Simulation summary

We ran PBEsol on the band of the O-H stretch of OH bonded to two Zn (one mode per cell) at the reacting site before the step O-H* + Si(OEt)4 → O-Si(OEt)3* + EtOH on amorphous InGaZnO₄ surface carrying 6.9 × 10¹⁴ OH/cm² (simulation cell of 1.2 nm²) (remark: one small patch, and a learned potential made the glass) and found that its mean internuclear distance r of the bonds taking part in the stretch is 0.971 angstrom.
We ran rev-vdW-DF2 on an ordered monolayer of the amine C10H6F17N (R-NH2 → RNH2*, R = 1H,1H,2H,2H-perfluorodecyl) on bare GaN(10-10) (2.43 molecules per nm², 2 per cell) (remark: this kind of calculation missed its lab check; such tilts were far too large; protons moved, so the layer isn't quite the equation's product) and found that its average tilt of the tails away from the perpendicular to the surface is 54 °.